{"compound": "SiGeO4", "space_group": "P63mc, No. 186", "method": "SevenNet-0 (machine-learned potential)", "formation enthalpy [eV per atom]": -2.2}
{"compound": "AgCo2Sn", "space_group": "F-43m", "method": "RPBE", "formation enthalpy [eV per atom]": 0.4}
{"compound": "MgSn5O6", "space_group": "Pm", "system": "at 7.5 GPa", "method": "r2SCAN+D3(BJ)", "calculated band-gap energy [eV]": 0.5}
{"compound": "Co2PtCu", "space_group": "Cm", "method": "MACE-MPA-0 (machine-learned potential)", "bulk modulus K [GPa]": 192}
{"compound": "Sc2AlN3", "space_group": "P-3m1", "system": "+1.6% uniaxial strain along [0001]", "method": "PBEsol0", "calculated band-gap energy [eV]": 2.1}
{"compound": "MoRe", "space_group": "R-3m", "method": "PW91", "N(E) within ~0.2 eV of EF [states/eV per atom]": 0.924, "average Fermi velocity [10⁵ m/s]": 6.333}
{"compound": "FeCo2Ni", "space_group": "P4/mmm, No. 123", "system": "ε_biax = +2.4% in the (001) plane", "method": "SevenNet-0 (machine-learned potential)", "average volume per atom [Å^3/atom]": 10}
{"compound": "CdZn3O4", "space_group": "Amm2", "method": "SevenNet-l3i5 (machine-learned potential)", "formation enthalpy [eV per atom]": -1.3}